Calculated properties

With rev-vdW-DF2, we obtain for a 5-layer stack of BN in Ab Bc Ca Ac Ba stacking (stacking written from the bottom layer up, anion sites capitalized) (remark: not checked against measurements) an absolute VBM position (referenced to the vacuum above) of -5.897 eV and a vacuum-aligned CBM (top-side vacuum reference) of -1.946 eV.

With LDA, we obtain for an AbA BcB-stacked MoS2 bilayer at 0° twist (stacking written from the bottom layer up, anion sites capitalized) (remark: not checked against measurements) an absolute VBM position (referenced to the vacuum above) of -5.649 eV and a vacuum-aligned CBM (top-side vacuum reference) of -4.483 eV.

With r2SCAN+rVV10, we obtain for a 3-layer stack of GaSe in AbbA BaaB AbbA stacking (stacking written from the bottom layer up, anion sites capitalized) (remark: not checked against measurements) a VB maximum position w.r.t. the vacuum above the slab (at 0.11 of the Γ→K segment) of -5.584 eV, a VBM weight on layer 1 from the bottom of 25 %, a VBM weight on layer 2 from the bottom of 50 %, a VBM weight on layer 3 from the bottom of 25 %, a conduction band minimum at Γ relative to the top vacuum level of -3.745 eV and a layer-resolved CBM weight (layer 1, numbered bottom to top) of 30 %.

With rev-vdW-DF2, we obtain for a 4-layer stack of MoSe2 in AbA BcB CaC AcA stacking (sites lettered from the bottom, anions in capitals) (remark: not checked against measurements) an absolute VBM position (referenced to the vacuum above) of -5.266 eV and a vacuum-aligned CBM (top-side vacuum reference) of -4.335 eV.

With HSE06 on r2SCAN+rVV10 geometries, we obtain for a 4-layer stack of InSe in AbbA BccB CbbC BccB stacking (stacking written from the bottom layer up, anion sites capitalized) (remark: not checked against measurements) a VB maximum position w.r.t. the vacuum above the slab (at 0.11 of the Γ→K segment) of -5.949 eV, a VBM weight on layer 1 from the bottom of 16 %, a VBM weight on layer 2 from the bottom of 36 %, a VBM weight on layer 3 from the bottom of 34 %, a VBM weight on layer 4 from the bottom of 14 % and a conduction band minimum at Γ relative to the top vacuum level of -4.423 eV.

Calculations on a 2 QL α-In2Se3 film (AcBbA BcCaB from bottom to top, four-coordinate sides face to face) (ε_biaxial = -2%, registry given bottom first, anions in caps) with LDA (remark: not checked against measurements; a layer's own planes slip at some shifts, so it may keep its form only by symmetry) yield an absolute VBM position (referenced to the vacuum above) of -6.329 eV and a vacuum-aligned CBM (top-side vacuum reference) of -5.852 eV.

With rev-vdW-DF2 with spin-orbit coupling, we obtain for a 4-layer stack of H-MoTe2 in AbA BcB AbA BaB stacking (sites lettered from the bottom, anions in capitals) (remark: not checked against measurements) a K-point valence band edge referenced to the upper vacuum level of -4.898 eV, a VBM weight on layer 1 from the bottom of 2 %, a VBM weight on layer 2 from the bottom of 96 %, a VBM weight on layer 3 from the bottom of 2 %, a VBM weight on layer 4 from the bottom of 0.00 % and a conduction band minimum at 0.60 of the way along Γ–K relative to the top vacuum level of -4.121 eV.

With LDA, we obtain for a bilayer of α-In2Se3-type In2S3 (fourfold side down) on α-In2Se3-type In2S3 (fourfold side up) in AcBbA BcCaB stacking (sites lettered from the bottom, anions in capitals) (remark: not checked against measurements; a layer's own planes slip at some shifts, so it may keep its form only by symmetry) an absolute VBM position (referenced to the vacuum above) of -7.161 eV and a vacuum-aligned CBM (top-side vacuum reference) of -6.245 eV.

With rev-vdW-DF2 with spin-orbit coupling, we obtain for a 5-layer stack of WS2 in AbA BcB AbA BcB CbC stacking (stacking written from the bottom layer up, anion sites capitalized) (remark: not checked against measurements) a valence band maximum at the Γ point with respect to the top-surface vacuum level of -5.377 eV, a VBM weight on layer 1 from the bottom of 6 %, a VBM weight on layer 2 from the bottom of 26 %, a VBM weight on layer 3 from the bottom of 34 %, a VBM weight on layer 4 from the bottom of 27 % and a VBM weight on layer 5 from the bottom of 6 %.

With optB86b-vdW, we obtain for trilayer MoSe2–WSe2–MoSe2 stacked AbA–BcB–AbA from the bottom up (bottom-up stacking notation, uppercase anions, strained into a commensurate 1×1 cell) (remark: not checked against measurements) an absolute VBM position (referenced to the vacuum above) of -5.131 eV and a vacuum-aligned CBM (top-side vacuum reference) of -4.077 eV.

Calculations on an AbA BcB-stacked WSe2 bilayer at 0° twist (ε_biaxial = +4%, registry given bottom first, anions in caps) with r2SCAN+rVV10 (remark: not checked against measurements) yield a valence band maximum at the Γ point with respect to the top-surface vacuum level of -5.064 eV, a VBM weight on layer 1 from the bottom of 45 %, a VBM weight on layer 2 from the bottom of 55 %, a conduction band edge at K with respect to the vacuum level above the slab of -4.358 eV, a layer-resolved CBM weight (layer 1, numbered bottom to top) of 100 % and a layer-resolved CBM weight (layer 2, numbered bottom to top) of 0.00 %.

With rev-vdW-DF2 with spin-orbit coupling, we obtain for an antiparallel SnSe2/ZrSe2 heterobilayer with AbC BaC stacking (SnSe2 on top) (bottom-up stacking notation, uppercase anions, strained into a commensurate 1×1 cell) (remark: not checked against measurements) a valence band maximum at the Γ point with respect to the top-surface vacuum level of -5.729 eV, a VBM weight on layer 1 from the bottom of 97 %, a VBM weight on layer 2 from the bottom of 3 %, an energy of the conduction band bottom at M with the top-side vacuum level set to zero of -5.477 eV, a layer-resolved CBM weight (layer 1, numbered bottom to top) of 55 % and a layer-resolved CBM weight (layer 2, numbered bottom to top) of 45 %.

With optB86b-vdW, we obtain for the ZrSe2(1L)/Ga2Se3(1L) stack (polar Ga2Se3, α-In2Se3 prototype) (1×1 on 1×1, polar layer lattice-matched by strain and polarized toward ZrSe2, contact on its tetrahedral side) (remark: not checked against measurements; rough, as the gap is nearly or fully closed) an absolute VBM position (referenced to the vacuum above) of -5.333 eV and a vacuum-aligned CBM (top-side vacuum reference) of -5.334 eV.

Calculations on a bilayer of WSSe (S-W-Se from the bottom) in AbA CaC stacking (stacking written from the bottom layer up, anion sites capitalized) with LDA (remark: not checked against measurements) yield an absolute VBM position (referenced to the vacuum above) of -4.574 eV and a vacuum-aligned CBM (top-side vacuum reference) of -3.572 eV.

With PBEsol, we obtain for a 2D Ga2Se3 monolayer of the α-In2Se3 structure type (relaxed from an initially polar configuration at a biaxial strain of +4%, lower cations in fourfold and upper cations in sixfold coordination) (remark: not checked against measurements) an absolute VBM position (referenced to the vacuum above) of -6.288 eV and a vacuum-aligned CBM (top-side vacuum reference) of -5.542 eV.